Computed values

At the DFT-PBEsol level, HfZrO4 (I-4m2) (window: 50 400) shows a Raman shift of the strongest line from 50 to 400 cm⁻¹ of 125 1/cm, a Raman scattering efficiency of the strongest peak in the 50–400 cm⁻¹ range of 170.5 10⁻⁹ per cm and steradian, a total Raman scattering efficiency in the 50–400 cm⁻¹ range (excluding LO modes) of 407.9 10⁻⁹ per cm and steradian, an area of the strongest Raman peak at 50–400 cm⁻¹ normalized to the total area above 50 cm⁻¹ (LO phonons omitted) of 18 % and a highest Γ-point phonon frequency without LO–TO splitting of 629 1/cm.